Q: What does PBEsol give for W3Mo2C5 (Cm)?
A: The cell volume per atom is 10.3 Å³/atom.